Relaxed structures from a DFT study of interstitial Mn at the 90° Shockley partial in Si (Fd-3m)

They can include metastable forms and reference structures, such as a clean host or a free molecule. Learned potentials proposed many of the starting structures, and made any amorphous part.

The defect in the dipole's cell (MnSi576, charge +3, net moment 4.3 μB), relaxed in r2SCAN:
577
Lattice="18.8433 -18.9121 -0.0004 21.0148 18.9121 -0.0003 0 0 15.3992" pbc="T T T"
Si 16.458 -12.983 0.048
Si 23.081 -12.993 0.046
Si 18.675 -12.199 0.042
Si 25.256 -12.16 0.036
Si 11.93 -9.838 0.033
Si 14.171 -9.044 0
Si 9.706 -5.785 0.048
Si 30.76 3.419 0.037
Si 32.959 6.675 0.048
Si 26.256 9.063 0.001
Si 28.493 9.863 0.032
Si 15.171 12.168 0.034
Si 21.756 12.213 0.041
Si 17.345 12.999 0.044
Si 21.009 -16.153 0.106
Si 16.571 -15.342 0.095
Si 7.476 -6.65 0.053
Si 9.696 -3.37 0.069
Si 31.775 -2.9 0.126
Si 5.07 -2.749 0.112
Si 35.376 2.755 0.092
Si 8.647 2.895 0.129
Si 4.344 3.566 0.104
Si 30.718 5.832 0.052
Si 23.971 12.998 0.051
Si 17.247 15.352 0.1
Si 23.873 15.359 0.097
Si 19.425 16.16 0.106
Si 37.958 -0.395 0.196
Si 2.484 0.402 0.198
Si 4.741 -0.394 0.264
Si 35.702 0.403 0.254
Si 31.36 -0.602 0.517
Si 9.089 0.617 0.533
Si 29.039 -0.697 1.369
Si 11.358 0.627 1.421
Si 15.74 -0.395 1.685
Si 22.395 -0.389 1.744
Si 18.001 0.396 1.746
Si 24.654 0.405 1.674
Si 26.366 -5.934 1.84
Si 26.411 -3.594 1.801
Si 13.147 -3.472 1.822
Si 19.893 -3.541 1.821
Si 28.641 -2.964 1.808
Si 15.446 -2.741 1.815
Si 22.128 -2.739 1.81
Si 18.282 2.745 1.809
Si 24.95 2.745 1.811
Si 11.775 2.909 1.78
Si 27.247 3.498 1.819
Si 13.989 3.596 1.796
Si 20.517 3.553 1.819
Si 14.052 5.934 1.839
Si 15.295 -9.83 1.93
Si 21.944 -9.844 1.916
Si 28.519 -9.798 1.862
Si 17.527 -9.052 1.917
Si 24.141 -9.041 1.905
Si 30.739 -6.788 1.858
Si 17.556 -6.688 1.873
Si 24.157 -6.696 1.863
Si 13.084 -5.852 1.878
Si 19.789 -5.901 1.863
Mn 29.706 1.687 1.85
Si 20.627 5.912 1.862
Si 27.339 5.881 1.88
Si 16.257 6.704 1.86
Si 22.858 6.705 1.872
Si 9.685 6.797 1.857
Si 16.281 9.048 1.904
Si 22.897 9.068 1.917
Si 11.903 9.807 1.862
Si 18.478 9.853 1.915
Si 25.128 9.85 1.93
Si 17.7 -16.142 2.029
Si 19.899 -15.348 2.023
Si 13.097 -12.99 1.984
Si 19.786 -12.992 1.973
Si 15.33 -12.2 1.97
Si 21.985 -12.199 1.964
Si 10.816 -9.019 1.96
Si 10.827 -6.615 1.961
Si 32.918 -5.984 1.963
Si 6.319 -5.885 1.984
Si 32.862 -3.649 2.04
Si 6.246 -3.513 2.023
Si 34.994 -2.764 2.036
Si 8.467 -2.649 2.03
Si 5.439 2.766 2.04
Si 34.263 3.557 2.022
Si 7.569 3.659 2.041
Si 7.506 5.99 1.968
Si 29.592 6.647 1.963
Si 29.61 9.051 1.96
Si 18.444 12.209 1.963
Si 25.108 12.221 1.97
Si 20.642 13.002 1.972
Si 20.537 15.359 2.023
Si 22.736 16.151 2.029
Si 1.415 -0.401 2.117
Si 39.023 0.411 2.116
Si 32.043 2.696 2.054
Si 34.651 -0.414 2.206
Si 5.807 0.42 2.213
Si 8.086 -0.313 2.394
Si 32.356 0.314 2.4
Si 12.371 -0.305 3.415
Si 27.996 0.274 3.457
Si 25.701 -0.406 3.581
Si 14.665 0.406 3.586
Si 16.547 -3.538 3.746
Si 23.188 -3.535 3.741
Si 18.808 -2.751 3.743
Si 25.411 -2.752 3.722
Si 12.024 -2.647 3.739
Si 19.075 -0.399 3.677
Si 21.329 0.41 3.678
Si 14.995 2.749 3.714
Si 21.602 2.761 3.741
Si 17.217 3.54 3.737
Si 23.862 3.556 3.745
Si 10.772 3.756 3.73
Si 18.637 -9.839 3.848
Si 25.223 -9.826 3.835
Si 27.421 -9.053 3.789
Si 20.852 -9.049 3.836
Si 14.195 -6.664 3.808
Si 20.879 -6.69 3.794
Si 27.422 -6.732 3.771
Si 29.644 -6.065 3.774
Si 16.45 -5.901 3.793
Si 23.093 -5.892 3.783
Si 29.663 -3.758 3.762
Si 28.346 2.672 3.784
Si 17.322 5.897 3.781
Si 23.965 5.918 3.792
Si 10.777 6.061 3.771
Si 12.997 6.738 3.767
Si 19.536 6.701 3.792
Si 26.217 6.682 3.809
Si 13.001 9.059 3.789
Si 19.571 9.06 3.836
Si 26.255 9.064 3.85
Si 15.198 9.835 3.832
Si 21.785 9.852 3.847
Si 16.573 -15.342 3.948
Si 16.459 -12.983 3.903
Si 23.081 -12.993 3.896
Si 18.675 -12.199 3.892
Si 25.256 -12.16 3.886
Si 11.928 -9.841 3.885
Si 14.169 -9.046 3.851
Si 7.476 -6.65 3.904
Si 9.706 -5.785 3.899
Si 9.696 -3.37 3.919
Si 30.742 3.401 3.943
Si 30.714 5.82 3.894
Si 32.955 6.671 3.908
Si 28.493 9.864 3.886
Si 15.17 12.17 3.885
Si 21.756 12.213 3.892
Si 17.344 13 3.893
Si 23.971 12.998 3.901
Si 23.873 15.359 3.947
Si 21.009 -16.153 3.957
Si 31.785 -2.885 3.976
Si 5.07 -2.749 3.962
Si 37.953 -0.395 4.046
Si 2.484 0.402 4.048
Si 35.378 2.757 3.978
Si 8.647 2.894 3.979
Si 4.344 3.566 3.954
Si 17.247 15.354 3.955
Si 19.424 16.16 3.955
Si 4.741 -0.394 4.114
Si 35.695 0.402 4.118
Si 31.334 -0.607 4.391
Si 9.089 0.617 4.383
Si 29.07 -0.625 5.289
Si 11.358 0.627 5.271
Si 15.739 -0.395 5.535
Si 24.661 0.404 5.546
Si 28.641 -2.908 5.646
Si 22.4 -0.389 5.597
Si 18.001 0.396 5.596
Si 11.775 2.909 5.63
Si 13.989 3.596 5.646
Si 28.518 -9.8 5.712
Si 30.739 -6.792 5.711
Si 17.555 -6.689 5.724
Si 24.16 -6.695 5.713
Si 13.084 -5.852 5.729
Si 19.788 -5.901 5.714
Si 26.366 -5.929 5.691
Si 26.425 -3.59 5.654
Si 13.147 -3.472 5.672
Si 19.893 -3.541 5.672
Si 15.446 -2.741 5.665
Si 22.128 -2.738 5.663
Si 18.282 2.745 5.658
Si 24.952 2.749 5.665
Si 27.243 3.505 5.729
Si 20.517 3.553 5.67
Si 14.052 5.935 5.689
Si 20.628 5.912 5.712
Si 27.338 5.884 5.729
Si 16.257 6.704 5.71
Si 22.859 6.704 5.723
Si 9.685 6.796 5.707
Si 11.903 9.804 5.712
Si 13.094 -13.009 5.838
Si 19.786 -12.992 5.824
Si 15.322 -12.204 5.821
Si 21.985 -12.199 5.814
Si 15.293 -9.834 5.781
Si 21.944 -9.844 5.767
Si 17.525 -9.053 5.767
Si 10.815 -9.02 5.812
Si 24.141 -9.04 5.755
Si 10.827 -6.616 5.811
Si 32.917 -5.981 5.814
Si 6.319 -5.886 5.835
Si 7.506 5.989 5.817
Si 29.598 6.637 5.818
Si 16.281 9.049 5.753
Si 29.611 9.042 5.81
Si 22.897 9.068 5.767
Si 25.128 9.849 5.78
Si 18.477 9.854 5.765
Si 18.443 12.209 5.813
Si 25.108 12.221 5.819
Si 20.641 13.003 5.822
Si 17.7 -16.142 5.882
Si 19.899 -15.348 5.873
Si 32.862 -3.648 5.892
Si 6.246 -3.513 5.874
Si 34.993 -2.761 5.89
Si 8.467 -2.65 5.88
Si 31.972 2.648 5.895
Si 5.439 2.766 5.89
Si 34.188 3.533 5.875
Si 7.569 3.658 5.891
Si 20.536 15.359 5.873
Si 22.735 16.151 5.879
Si 1.413 -0.401 5.966
Si 39.02 0.41 5.966
Si 34.628 -0.416 6.064
Si 5.807 0.419 6.063
Si 8.086 -0.313 6.244
Si 32.348 0.315 6.25
Si 12.371 -0.306 7.265
Si 28.036 0.313 7.275
Si 25.745 -0.402 7.438
Si 14.665 0.406 7.436
Si 19.076 -0.399 7.527
Si 21.33 0.409 7.529
Si 27.42 -9.053 7.638
Si 20.88 -6.69 7.643
Si 27.422 -6.733 7.62
Si 29.642 -6.058 7.621
Si 16.45 -5.901 7.643
Si 23.094 -5.889 7.633
Si 29.653 -3.753 7.593
Si 16.547 -3.537 7.596
Si 23.195 -3.532 7.591
Si 18.808 -2.751 7.593
Si 25.417 -2.744 7.569
Si 12.024 -2.647 7.589
Si 28.408 2.648 7.603
Si 14.996 2.749 7.564
Si 21.602 2.76 7.591
Si 17.217 3.54 7.586
Si 23.861 3.554 7.6
Si 10.772 3.756 7.58
Si 17.322 5.898 7.631
Si 23.967 5.916 7.642
Si 10.777 6.06 7.621
Si 12.997 6.738 7.618
Si 19.536 6.7 7.641
Si 13 9.058 7.64
Si 23.081 -12.993 7.746
Si 18.672 -12.2 7.742
Si 25.255 -12.161 7.736
Si 11.93 -9.843 7.735
Si 18.636 -9.84 7.697
Si 25.223 -9.827 7.685
Si 14.169 -9.045 7.701
Si 20.851 -9.049 7.686
Si 14.196 -6.664 7.658
Si 9.706 -5.786 7.748
Si 26.219 6.682 7.663
Si 19.57 9.06 7.685
Si 26.256 9.063 7.7
Si 15.197 9.834 7.682
Si 21.785 9.852 7.696
Si 28.494 9.86 7.735
Si 15.17 12.169 7.734
Si 21.755 12.213 7.741
Si 17.344 13 7.744
Si 21.008 -16.153 7.807
Si 16.56 -15.345 7.796
Si 16.456 -12.986 7.751
Si 7.476 -6.653 7.753
Si 9.696 -3.371 7.769
Si 31.778 -2.889 7.828
Si 5.07 -2.75 7.812
Si 35.363 2.758 7.813
Si 8.647 2.894 7.829
Si 30.731 3.389 7.772
Si 4.344 3.566 7.804
Si 30.723 5.803 7.75
Si 32.951 6.671 7.755
Si 23.971 12.997 7.75
Si 17.246 15.353 7.805
Si 23.872 15.358 7.797
Si 19.423 16.161 7.806
Si 37.95 -0.394 7.897
Si 2.483 0.401 7.898
Si 4.74 -0.395 7.964
Si 35.693 0.404 7.963
Si 31.334 -0.613 8.235
Si 9.089 0.617 8.233
Si 29.065 -0.624 9.12
Si 11.358 0.626 9.121
Si 15.74 -0.395 9.385
Si 22.407 -0.387 9.446
Si 18.001 0.395 9.446
Si 24.668 0.406 9.384
Si 26.366 -5.928 9.539
Si 26.428 -3.591 9.499
Si 13.147 -3.472 9.521
Si 19.895 -3.541 9.521
Si 28.642 -2.903 9.485
Si 15.446 -2.741 9.515
Si 22.13 -2.736 9.511
Si 18.282 2.745 9.509
Si 24.969 2.749 9.513
Si 11.775 2.908 9.48
Si 27.266 3.49 9.522
Si 13.989 3.596 9.496
Si 20.517 3.552 9.52
Si 14.051 5.934 9.539
Si 15.294 -9.834 9.63
Si 21.944 -9.845 9.616
Si 28.518 -9.8 9.561
Si 17.525 -9.053 9.617
Si 24.14 -9.04 9.604
Si 30.737 -6.789 9.558
Si 17.556 -6.689 9.573
Si 24.16 -6.696 9.562
Si 13.084 -5.852 9.578
Si 19.789 -5.901 9.563
Si 20.628 5.912 9.562
Si 27.34 5.868 9.578
Si 16.257 6.704 9.56
Si 22.86 6.704 9.572
Si 9.685 6.796 9.556
Si 16.28 9.049 9.604
Si 22.898 9.067 9.616
Si 11.902 9.807 9.562
Si 25.129 9.849 9.63
Si 18.477 9.853 9.615
Si 17.696 -16.142 9.728
Si 19.896 -15.349 9.722
Si 13.095 -13.011 9.683
Si 19.784 -12.993 9.673
Si 15.321 -12.204 9.669
Si 21.984 -12.2 9.664
Si 10.815 -9.02 9.66
Si 10.827 -6.617 9.661
Si 32.917 -5.985 9.664
Si 6.32 -5.887 9.684
Si 32.862 -3.654 9.736
Si 6.246 -3.514 9.723
Si 34.99 -2.76 9.737
Si 8.467 -2.65 9.73
Si 31.968 2.659 9.728
Si 5.438 2.765 9.74
Si 34.186 3.53 9.721
Si 7.568 3.658 9.741
Si 7.505 5.989 9.667
Si 29.596 6.635 9.66
Si 29.611 9.039 9.66
Si 18.443 12.208 9.663
Si 25.108 12.22 9.669
Si 20.641 13.003 9.672
Si 20.536 15.359 9.723
Si 22.735 16.15 9.729
Si 1.413 -0.401 9.816
Si 39.02 0.41 9.814
Si 34.626 -0.414 9.909
Si 5.806 0.419 9.912
Si 8.086 -0.314 10.093
Si 32.348 0.324 10.085
Si 12.371 -0.306 11.115
Si 28.04 0.313 11.106
Si 25.748 -0.4 11.28
Si 14.664 0.406 11.285
Si 29.65 -3.749 11.434
Si 16.548 -3.537 11.446
Si 23.197 -3.532 11.438
Si 18.809 -2.751 11.442
Si 25.418 -2.742 11.412
Si 12.023 -2.647 11.438
Si 19.077 -0.399 11.377
Si 21.332 0.409 11.375
Si 28.409 2.65 11.425
Si 14.995 2.749 11.414
Si 21.603 2.76 11.441
Si 17.217 3.54 11.436
Si 23.863 3.554 11.438
Si 10.772 3.756 11.43
Si 18.636 -9.839 11.547
Si 25.223 -9.827 11.534
Si 27.42 -9.052 11.488
Si 14.169 -9.044 11.549
Si 20.851 -9.049 11.535
Si 14.196 -6.664 11.507
Si 20.881 -6.69 11.492
Si 27.422 -6.733 11.467
Si 29.641 -6.054 11.47
Si 16.45 -5.901 11.493
Si 23.095 -5.889 11.481
Si 17.322 5.897 11.48
Si 23.968 5.915 11.491
Si 10.777 6.061 11.47
Si 12.996 6.739 11.468
Si 19.536 6.7 11.491
Si 26.22 6.681 11.503
Si 13 9.06 11.489
Si 19.571 9.059 11.535
Si 15.197 9.834 11.534
Si 21.785 9.852 11.546
Si 16.561 -15.345 11.645
Si 16.457 -12.985 11.599
Si 23.081 -12.993 11.595
Si 18.672 -12.2 11.591
Si 25.255 -12.161 11.585
Si 11.931 -9.842 11.583
Si 7.476 -6.652 11.603
Si 9.706 -5.786 11.597
Si 9.696 -3.371 11.618
Si 30.731 3.39 11.61
Si 30.723 5.804 11.594
Si 32.952 6.672 11.599
Si 26.256 9.062 11.55
Si 28.494 9.861 11.582
Si 15.169 12.168 11.584
Si 21.756 12.213 11.591
Si 17.344 12.999 11.594
Si 23.971 12.997 11.6
Si 23.873 15.358 11.646
Si 21.008 -16.153 11.655
Si 31.778 -2.891 11.671
Si 5.07 -2.75 11.661
Si 37.951 -0.394 11.746
Si 2.484 0.402 11.747
Si 35.365 2.759 11.655
Si 8.647 2.894 11.678
Si 4.343 3.566 11.654
Si 17.245 15.352 11.65
Si 19.422 16.16 11.656
Si 4.74 -0.395 11.813
Si 35.696 0.404 11.806
Si 31.343 -0.613 12.07
Si 9.089 0.617 12.083
Si 29.073 -0.624 12.948
Si 11.358 0.627 12.971
Si 15.739 -0.395 13.234
Si 24.668 0.403 13.224
Si 26.427 -3.59 13.344
Si 28.64 -2.9 13.33
Si 22.405 -0.388 13.295
Si 18 0.396 13.294
Si 11.775 2.909 13.33
Si 27.247 3.504 13.32
Si 13.989 3.596 13.346
Si 28.518 -9.799 13.411
Si 30.737 -6.787 13.406
Si 17.556 -6.689 13.423
Si 24.16 -6.695 13.411
Si 13.084 -5.852 13.427
Si 19.789 -5.901 13.412
Si 26.366 -5.928 13.387
Si 13.147 -3.472 13.371
Si 19.895 -3.541 13.371
Si 15.446 -2.741 13.364
Si 22.131 -2.737 13.359
Si 18.282 2.745 13.358
Si 24.955 2.747 13.361
Si 20.517 3.553 13.368
Si 14.052 5.935 13.388
Si 20.628 5.912 13.412
Si 27.339 5.88 13.427
Si 16.257 6.703 13.41
Si 22.859 6.704 13.42
Si 9.685 6.797 13.407
Si 11.902 9.807 13.412
Si 13.095 -13.008 13.528
Si 19.786 -12.992 13.522
Si 15.323 -12.204 13.518
Si 21.985 -12.199 13.513
Si 15.294 -9.833 13.479
Si 21.944 -9.844 13.466
Si 17.526 -9.053 13.466
Si 10.816 -9.019 13.508
Si 24.141 -9.04 13.454
Si 10.827 -6.616 13.51
Si 32.916 -5.984 13.516
Si 6.319 -5.885 13.533
Si 7.506 5.99 13.517
Si 29.597 6.638 13.501
Si 16.281 9.048 13.453
Si 29.611 9.044 13.509
Si 22.898 9.067 13.466
Si 25.129 9.848 13.479
Si 18.477 9.853 13.465
Si 18.444 12.208 13.512
Si 25.109 12.22 13.52
Si 20.642 13.002 13.522
Si 17.699 -16.142 13.575
Si 19.898 -15.348 13.572
Si 32.86 -3.651 13.582
Si 6.246 -3.513 13.573
Si 34.992 -2.763 13.587
Si 8.467 -2.65 13.58
Si 31.976 2.65 13.559
Si 5.439 2.766 13.589
Si 34.192 3.534 13.565
Si 7.569 3.659 13.59
Si 20.537 15.359 13.571
Si 22.736 16.151 13.579
Si 1.415 -0.401 13.666
Si 39.023 0.41 13.663
Si 34.637 -0.417 13.755
Si 5.807 0.42 13.762
Si 8.086 -0.313 13.943
Si 32.359 0.32 13.922
Si 28.028 0.3 14.931
Si 12.371 -0.305 14.965
Si 25.728 -0.403 15.131
Si 14.665 0.406 15.135
Si 19.074 -0.399 15.225
Si 21.328 0.41 15.223
Si 28.363 2.673 15.247
Si 27.42 -9.052 15.338
Si 20.88 -6.689 15.342
Si 27.42 -6.731 15.317
Si 29.641 -6.058 15.322
Si 16.45 -5.901 15.342
Si 23.095 -5.89 15.331
Si 29.648 -3.75 15.277
Si 16.548 -3.537 15.295
Si 23.194 -3.533 15.288
Si 18.808 -2.751 15.291
Si 25.418 -2.748 15.26
Si 12.024 -2.647 15.288
Si 14.995 2.749 15.263
Si 21.601 2.76 15.291
Si 17.217 3.54 15.286
Si 23.861 3.557 15.289
Si 10.772 3.756 15.28
Si 17.322 5.897 15.33
Si 23.965 5.918 15.341
Si 10.777 6.061 15.32
Si 12.997 6.739 15.317
Si 19.536 6.7 15.341
Si 13 9.06 15.339
Si 18.637 -9.838 15.396
Si 25.223 -9.826 15.384
Si 20.852 -9.049 15.385
Si 14.196 -6.663 15.357
Si 26.218 6.681 15.356
Si 19.571 9.06 15.385
Si 15.198 9.833 15.383
Si 21.785 9.852 15.395
